Calculated properties

Q: What does HSE06 on r2SCAN geometries give for an O atom (bonded to 2 In and 1 Ga at 1.88 to 2.12 Å) in amorphous InGaZnO4 of low density (4.75 g/cm³) (defect-free, quenched sample 4) (remark: such values missed their lab check; a learned potential made the glass)?
A: The oxygen-17 quadrupolar coupling C_Q is 5.13 MHz.

Q: What does LAK on r2SCAN geometries give for an O atom (bonded to 4 In; 3.49 Å from the defect) at interstitial H (charge +1; as a hydroxyl; nearest metals Zn at 2.4 Å, In at 2.6 Å, Ga at 2.6 Å, In at 2.7 Å and In at 2.8 Å) in amorphous 10:1:1 indium-gallium-zinc oxide (remark: such values missed their lab check; a learned potential made the glass)?
A: The oxygen-17 quadrupolar coupling C_Q is 2.30 MHz.

Q: What does LAK on r2SCAN geometries give for an O atom (bonded to 1 Ga and 3 Zn; 2.99 Å from the defect) at interstitial H (charge -1; as H on metal; nearest metals Zn at 1.7 Å, In at 1.9 Å, Zn at 2.8 Å, Zn at 2.9 Å and Zn at 3.2 Å) in amorphous 1:3:6 indium-gallium-zinc oxide (remark: such values missed their lab check; a learned potential made the glass; usually not the lowest form at this charge)?
A: The oxygen-17 quadrupolar coupling C_Q is 4.26 MHz.

Q: What does HSE06 on r2SCAN geometries give for an O atom (bonded to 1 In, 1 Ga and 1 Zn; 3.40 Å from the defect) at an O vacancy (charge +2; the missing O was bonded to 2 In and 2 Zn; nearest metals In at 2.2 Å, Zn at 2.2 Å, Zn at 2.2 Å, In at 2.3 Å and Zn at 3.6 Å) in amorphous In-Ga-Zn oxide (In:Ga:Zn = 5:1:6) (remark: such values missed their lab check; a learned potential made the glass; includes a lasting rearrangement of the glass)?
A: The oxygen-17 quadrupolar coupling C_Q is 6.48 MHz.

Task: estimate the HSE06 on r2SCAN geometries result for an O atom (bonded to 3 Ga; 3.52 Å from the defect) at interstitial H (charge +1; as a hydroxyl; nearest metals Ga at 2.4 Å, Ga at 2.4 Å, Ga at 2.7 Å, Ga at 2.8 Å and Ga at 3.0 Å) in amorphous In-Ga-O with In:Ga = 1:2 (remark: such values missed their lab check; a learned potential made the glass; includes a lasting rearrangement of the glass).
Answer: oxygen-17 quadrupolar coupling C_Q 6.27 MHz

Task: estimate the LAK on r2SCAN geometries result for an O atom (bonded to 1 In and 3 Zn; 3.66 Å from the defect) at an O vacancy (charge 0; the missing O was bonded to 4 Zn; nearest metals Zn at 1.7 Å, Zn at 1.8 Å, Zn at 2.0 Å, Zn at 2.1 Å and Zn at 2.8 Å) in amorphous 1:1:4 indium-gallium-zinc oxide (remark: such values missed their lab check; a learned potential made the glass; the sign means little, as η is near 1).
Answer: oxygen-17 quadrupolar coupling C_Q -1.79 MHz

Task: estimate the r2SCAN with semicore states result for an O atom (bonded to 3 In at 2.05 to 2.16 Å) in amorphous-phase In2O3 (defect-free, quenched sample 3) (remark: such values missed their lab check; a learned potential made the glass).
Answer: oxygen-17 quadrupolar coupling C_Q 5.59 MHz

Task: estimate the HSE06 on r2SCAN geometries result for an O atom (bonded to 2 Ga and 1 Zn; 3.29 Å from the defect) at interstitial H (charge -1; as a hydroxyl; nearest metals Ga at 2.3 Å, Zn at 2.3 Å, Zn at 2.4 Å, Zn at 2.6 Å and Zn at 2.7 Å) in amorphous Ga-Zn oxide (Ga:Zn = 1:2) (remark: such values missed their lab check; a learned potential made the glass; metals trap two of the electrons, and in HSE06 such forms are almost never as stable as charge +1; includes a lasting rearrangement of the glass).
Answer: oxygen-17 quadrupolar coupling C_Q 5.24 MHz